Within r2SCAN with the RPA's correction, a neutral vacancy on the Ag sublattice (VAg) in Ag3 Ga4 O8 (No. 166) is found to have a RPA-corrected E_f(V_Ag) of 2.22 eV.